O12P3RbSn2 in R-3 / r²SCAN / magnetic moment 0.00 μB per atom
HgPbSbTa in P4/nmm / r²SCAN / magnetic moment 0.00 μB per atom
NASICON-type Na4O12Si3Zr2 / r²SCAN / magnetic moment 0.00 μB per atom
TaWTe2 in P-6 / rev-vdW-DF2 / magnetic moment 0.00 μB per atom
CaY3 in Pm-3m / r²SCAN / magnetic moment 0.00 μB per atom
SrGe2Se3 in Cm / r2SCAN+rVV10 / magnetic moment 0.00 μB per atom
As5Ge2InZn2 in C222_1 / r2SCAN+rVV10 / magnetic moment 0.00 μB per atom
AuRb in P-4m2 / r²SCAN / magnetic moment 0.00 μB per atom
SnTeY in P4/nmm / r²SCAN / magnetic moment 0.00 μB per atom
B2Hf3N3Sc in P3m1 / r²SCAN / magnetic moment 0.00 μB per atom
I4SrZn in I222 / r2SCAN+rVV10 / magnetic moment 0.00 μB per atom
K2LiO8RbS2 in P-3m1 / r²SCAN / magnetic moment 0.00 μB per atom
Cs3Ga8Sn in I-4m2 / r²SCAN / magnetic moment 0.00 μB per atom
LiBi2O5 in C2/c / r²SCAN / magnetic moment 0.00 μB per atom
CuFe3Pt2 in Cmmm / r2SCAN+rVV10 / magnetic moment 1.68 μB per atom
N2SeZr2 in P6_3/mmc / r2SCAN+rVV10 / magnetic moment 0.00 μB per atom
Pd2Zn in I4/mmm / GGA-PBEsol / magnetic moment 0.00 μB per atom
orthorhombic O7Pb2Sb2 in Ima2 / r²SCAN / magnetic moment 0.00 μB per atom
C4O4RbTl in Cm / r²SCAN / magnetic moment 0.00 μB per atom
Li4BaZn in P-3m1 / r²SCAN / magnetic moment 0.04 μB per atom
CsCuMgTe2 in I-4m2 / r2SCAN+rVV10 / magnetic moment 0.00 μB per atom
CuH2N in Cmcm / optB86b-vdW / magnetic moment 0.00 μB per atom
CaKP in P4/nmm / r²SCAN / magnetic moment 0.00 μB per atom
CaAl2Te4 in I422 / r2SCAN+rVV10 / magnetic moment 0.00 μB per atom
Be2F3O3V in C2 / LDA / magnetic moment 0.00 μB per atom
HfOF2 in P4/mmm / r²SCAN / magnetic moment 0.00 μB per atom
IrKSr in P-3m1 / r2SCAN+rVV10 (remark: the magnetic order is undecided) / magnetic moment 0.00 μB per atom
Na4O12SnTi4 in P3 / r²SCAN / magnetic moment 0.00 μB per atom
OsSbTe in P21/c / r²SCAN / magnetic moment 0.00 μB per atom
Br2Ge5In4Se4 in R-3m / r²SCAN / magnetic moment 0.00 μB per atom
La2O2(SO4) in I-42m / r2SCAN+D4 / magnetic moment 0.00 μB per atom
Br2Cl2Th in C2/m / r2SCAN+rVV10 / magnetic moment 0.00 μB per atom